DFT results

compound; space group; system; functional; result
hexagonal NbB2; -; -; SCAN; density of states within about 0.4 eV of the Fermi level 0.304 states/eV per atom
NiCdAl4; C2/m, no. 12; -; WC; density of states within about 0.4 eV of the Fermi level 0.330 states/eV per atom
ZrHfSiO6; P2, no. 3; -; DFT-LDA; "lattice constant a 5.697 Å; lattice constant b 6.353 Å; lattice constant c 5.662 Å; density 3.574 g/cm³; mean distance to the nearest neighbour 1.757 Å; mean distance from Zr to its 4 nearest neighbours 1.942 Å"
ordered Cd0.5Zn0.5Sb2; F222, no. 22; (110) slab, 4.6 Å thin film; DFT (PBE); surface energy 0.30 J/m²